Computed values

At the PET-OMat-S (machine-learned potential) level, BaPtP6 (space group C2/m, no. 12) shows a volume of 23.5 Å³ per atom.

According to rev-vdW-DF2, HfSn4Se7Te3 (space group P3m1, no. 156) has a density of states within about 0.4 eV of the Fermi level of 0.336 states/eV per atom.